DFT results

1. SrPbP (space group P4/nmm, #129): PET-MAD-S 1.6 (machine-learned potential) lowest optical phonon frequency at Γ (imaginary shown as negative) 27.99 cm^-1
2. β-GaN, uniaxial [111] strain of -3%: HSE06 hybrid DFT theoretical minimum direct band gap 2.959 eV [experimental value: unstrained GaN (zincblende, F-43m): band gap 3.3 eV (0 K, direct)]